Calculated properties

amorphous Nb0.6Si0.4O2.3 on GaN by r2SCAN meta-GGA (remark: a learned potential made the glass) => mass density of the insulator 3.179 g/cc, gate dielectric optical permittivity ε_opt 3.194
amorphous TixHf1−xO2 (x = 0.7) on top of GaN by r2SCAN meta-GGA (remark: a learned potential made the glass) => mass density of the insulator 4.977 g/cc, gate dielectric optical permittivity ε_opt 4.516
amorphous Al0.8Sn0.2O1.6 on top of 4H-SiC by r2SCAN meta-GGA (remark: a learned potential made the glass) => mass density of the insulator 3.894 g/cc, gate dielectric optical permittivity ε_opt 3.016
amorphous Al0.8Ga0.2O1.5 on top of single-layer MoSe2 by r2SCAN meta-GGA (remark: a learned potential made the glass; this method failed its lab check) => mass density of the insulator 3.468 g/cc, gate dielectric optical permittivity ε_opt 2.853
amorphous Ti0.7Hf0.3O1.71N0.19 on top of InGaP2 by r2SCAN meta-GGA (remark: a learned potential made the glass; this method failed its lab check) => mass density of the insulator 5.169 g/cc, gate dielectric optical permittivity ε_opt 4.882
amorphous Al0.8Si0.2N1.07 on top of single-layer WSe2 by r2SCAN meta-GGA (remark: a learned potential made the glass; this method failed its lab check) => mass density of the insulator 3.137 g/cc, gate dielectric optical permittivity ε_opt 4.447
amorphous Nb0.6Hf0.4O2.3 on top of Si by r2SCAN meta-GGA (remark: a learned potential made the glass; this method failed its lab check) => mass density of the insulator 5.550 g/cc, gate dielectric optical permittivity ε_opt 4.080
amorphous Al0.7Hf0.3O1N0.43 on GaN by r2SCAN meta-GGA (remark: a learned potential made the glass) => mass density of the insulator 5.503 g/cc, gate dielectric optical permittivity ε_opt 3.869
amorphous Sr0.8Ge0.2O1.2 on top of 4H-SiC by r2SCAN meta-GGA (remark: a learned potential made the glass) => mass density of the insulator 4.337 g/cc, gate dielectric optical permittivity ε_opt 3.084
amorphous Ti0.8Al0.2O1.9 on GaN by r2SCAN meta-GGA (remark: a learned potential made the glass) => mass density of the insulator 3.165 g/cc, gate dielectric optical permittivity ε_opt 4.156
amorphous Ti0.8Y0.2O1.9 on top of single-layer WSe2 by r2SCAN meta-GGA (remark: a learned potential made the glass; this method failed its lab check) => mass density of the insulator 3.843 g/cc, gate dielectric optical permittivity ε_opt 4.634
amorphous Ti0.9Ta0.1O2.05 on InAlAs2 by r2SCAN meta-GGA (remark: a learned potential made the glass; this method failed its lab check) => mass density of the insulator 3.659 g/cc, gate dielectric optical permittivity ε_opt 4.403
amorphous Sc0.9Al0.1O1.5 on top of Si by r2SCAN meta-GGA (remark: a learned potential made the glass; this method failed its lab check) => mass density of the insulator 3.614 g/cc, gate dielectric optical permittivity ε_opt 4.056